First-principles data

At the EV93 level, monoclinic CsRbH₂Te₂ [Pm] (lattice parameters set to CsRbH₂Se₂ values) shows a computed VBM–CBM gap of 2.68 eV. According to DFT-PBEsol, triclinic Na₂YKI₅Br [P1] (lattice parameters set to Na₂YAgI₅Br values) has a computed VBM–CBM gap of 3.27 eV. At the DFT-r2SCAN level, Mg2AsSbO6 [R-3] shows a computed VBM–CBM gap of 2.29 eV. According to DFT-r2SCAN, TiW2N3 [P63mc] (on the lattice of TiNb2N3) has a computed VBM–CBM gap of 0.00 eV. According to PBEsol+D3(BJ)-ATM, Al2Se2ClBr [Cm] (on the lattice of Al2Te2ClBr) has a computed VBM–CBM gap of 2.59 eV. At the DFT-PBEsol level, trigonal CsGaSbH [P3m1] shows a computed VBM–CBM gap of 0.65 eV. According to DFT (LDA), elpasolite K₂LiAlH₆ has a computed VBM–CBM gap of 2.13 eV. At the r2SCAN+SOC level, tetragonal Cd₄PbS₅ [I4/mmm] shows a computed VBM–CBM gap of 0.00 eV. At the SCAN+rVV10 level, tetragonal Cs₃RbN₆Cl₂ [P4] shows a computed VBM–CBM gap of 4.41 eV. At the DFT-HSE06 level, orthorhombic Cu₂CdHfSe₂Te₂ [Fmm2] shows a computed VBM–CBM gap of 1.56 eV. At the SOGGA11-X level, zinc-blende cadmium(II) sulfide [F4̄3m] (uniaxial strain ∥ [110]: +2%) shows a computed VBM–CBM gap of 3.81 eV. In experiments on unstrained CdS (zincblende, F-43m), the band gap is 2.4 eV (300 K, direct). At the TM level, orthorhombic Ti₃Mg₅ [Pmmm] shows a computed VBM–CBM gap of 0.00 eV. At the TASK level, monoclinic Ge₃TiO₈ [P2/m] shows a computed VBM–CBM gap of 2.26 eV. According to DFT-HSE06, rhombohedral Sr₂BiSbO₆ [R3̄] has a computed VBM–CBM gap of 3.38 eV. According to DFT-PBEsol, orthorhombic B₂NP [Pmc2₁] (-2.4% equibiaxial strain in (100)) has a computed VBM–CBM gap of 0.58 eV. At the DFT-HSE06 level, orthorhombic LaZnAl [Imma] shows a computed VBM–CBM gap of 0.00 eV. According to DFT-r2SCAN, tetragonal NaIn₃P₂S₂ [P4̄m2] has a computed VBM–CBM gap of 1.35 eV. At the DFT-HSE06 level, wurtzite AlN [P63mc] (-1.5% biaxial strain in the (11-20) plane) shows a computed VBM–CBM gap of 5.73 eV. Experimentally, unstrained AlN (adamantine, P63mc) has a band gap of 6.2 eV (300 K). According to DFT-HSE06, rhombohedral NaBiSTe [R3m] has a computed VBM–CBM gap of 2.00 eV. According to DFT-PBEsol, monoclinic yttrium digermanate [P2₁/m] has a computed VBM–CBM gap of 3.69 eV. At the DFT-HSE06 level, orthorhombic Ba₂Au₄ZnGaIn₂ [C222] shows a computed VBM–CBM gap of 0.00 eV. At the DFT-HSE06 level, CaBePH [P3m1] shows a computed VBM–CBM gap of 1.85 eV. At the TASK level, Mg3MoN4 [Pmn21] shows a computed VBM–CBM gap of 3.99 eV. According to HSEsol, tetragonal GaAl₄P₅ [I4̄m2] has a computed VBM–CBM gap of 2.17 eV.